Calculated properties

With DFT-PBEsol, we obtain for CrMnAl$_2$ (No. 99) a theoretical energy gap of 0.0 eV.
With DFT-HSE06, we obtain for a (100) slab of YRhNiB$_2$C (No. 119) (5.4 Å thick layer) a theoretical energy gap of 0.0 eV.
With DFT-HSE06, we obtain for a (001) slab of CsTl$_2$NbTe$_4$ (No. 121) (9.0 Å thick layer) a theoretical energy gap of 2.5 eV.
Calculations on a (110) slab of LaYAgZn (No. 99) (5.1 Å thick layer) with HISS+SOC yield a theoretical energy gap of 0.0 eV.
Calculations on an ultrathin sheet of Ag$_2$BrI (No. 186) (3L) with rev-vdW-DF2 yield a theoretical energy gap of 0.8 eV.
Calculations on a (100) slab of MnNiCu$_2$ (No. 119) (7.2 Å thick layer) with DFT-HSE06 yield a theoretical energy gap of 0.0 eV.
With DFT-r2SCAN, we obtain for a (101) slab of Rb$_2$OsCl$_4$Br$_2$ (No. 139) (11.6 Å thick layer) a theoretical energy gap of 0.2 eV.
Calculations on a (110) slab of La$_2$ScZn (No. 99) (7.5 Å thick layer) with DFT-HSE06 yield a theoretical energy gap of 0.0 eV.
With HSE03, we obtain for a (0001) slab of CaMg$_3$Cu$_3$ (No. 176) (6.3 Å thick layer) a theoretical energy gap of 0.0 eV.
With r2SCAN+SOC, we obtain for MoPd2Ge3 (Pmc21) a theoretical energy gap of 0.0 eV.
With DFT-PBEsol, we obtain for a (100) slab of ScSbTe (No. 62) (15.0 Å thick layer) a theoretical energy gap of 0.0 eV.
Calculations on a (010) slab of WSi$_3$C$_4$ (No. 8) (4.6 Å thick layer) with DFT-HSE06 yield a theoretical energy gap of 0.6 eV.